Simulation summary

At the r²SCAN with the RPA's correction level, a neutral vacancy on the C sublattice in Zr8C3N4 (C2/m, no. 12) shows an energy of a vacancy of C with the RPA's correction of 1.79 eV.
According to r²SCAN with the RPA's correction, a neutral C vacancy in V2AlC MAX phase (P63/mmc) has an energy of a vacancy of C with the RPA's correction of 2.10 eV.
At the r²SCAN with the RPA's correction level, a neutral vacancy on the C sublattice in Tb2Mo2C3 (C2/m, no. 12) shows an energy of a vacancy of C with the RPA's correction of 1.81 eV.
According to r²SCAN with the RPA's correction, a neutral vacancy on the C sublattice in Ta2NbC3 (Immm, no. 71) has an energy of a vacancy of C with the RPA's correction of 0.71 eV.